Computed values

| Compound | Symmetry | Case | Method | Remark | Result |
|---|---|---|---|---|---|
| spinel MnSc2S4 | - | (310) face | r²SCAN | - | specific surface energy 0.76 J m-2 |
| orthorhombic CaPdSn2 | No. 63 | (130) face | r²SCAN | - | specific surface energy 0.65 J m-2 |
| orthorhombic Ba2AgO3 | No. 71 | - | r²SCAN | - | maximum local moment m_max 0.13 Bohr magnetons; μ_0M_s 0.00 T; energy gain of the FM state over the most stable alternative spin configuration -8 meV per magnetic atom |
| tetragonal Si2BP | No. 122 | (102) face | the study of adsorption in HSE06 (starting from r2SCAN's structures) | - | DFT-HSE06 adsorption energy of atomic oxygen -1.11 eV |
| cubic BaRhAgH6 | No. 216 | - | HSE | - | calculated energy gap 4.07 eV |
| orthorhombic TiGe | No. 62 | (210) face | r²SCAN | on (210), O next to Ti, H to Ge and Ti | activation barrier Ea for H2O(ads) dissociation calculated with the r2SCAN functional 0.77 eV; H2O dissociation TS energy (r2SCAN) -0.053 eV |
| hexagonal BaSrCaIn6O12 | No. 174 | - | r²SCAN | - | ΔEf -2.22 eV atom⁻¹ |
| rhombohedral HgCd2O3 | No. 166 | - | G0W0@r2SCAN (with r2SCAN's spin-orbit coupling added) | - | calculated smallest direct gap from G0W0 with spin-orbit coupling 1.47 eV; smallest vertical gap minus band gap by single-shot GW including spin-orbit effects 0.15 eV |
| Sr7Ge3O2 | Cmmm | (010) surface | RPBE | - | RPBE ΔE_ads(*N) -0.05 eV |
| orthorhombic Ti3IrN | No. 74 | (121) face | the study of adsorption in HSE06 (starting from r2SCAN's structures) | - | DFT-HSE06 adsorption energy of atomic hydrogen -0.783 eV |
| tetragonal CsYSe4 | No. 125 | - | r²SCAN | - | B0 37 GPa |
| orthorhombic LaPS | No. 62 | - | r²SCAN | - | me* 0.37 m_e |
| tetragonal MgCdSi2P4 | No. 82 | Pd_i center | the study of a defect (r2SCAN, against HSE06's band edges) | - | E_f(defect) at EF = (EV + EC)/2 for the most favorable chemical potentials 1.67 eV; interstitial formation energy at mid-gap (elemental reference) 0.81 eV |
| monoclinic Ba2La(CO3)3F | No. 11 | - | r²SCAN | - | total magnetic moment per atom 0.00 μB per atom |
| Fe3P | I-4 | - | r2SCAN, with faces that a learned potential relaxed and DFT didn't | - | E_f (5 nm NP, from slabs relaxed by MLIP, not DFT) -0.072 eV atom⁻¹ |
| orthorhombic SrCaGe | No. 62 | (001) face | r²SCAN | - | ΔE_ads of undissociated H2 at the r²SCAN level -0.07 eV |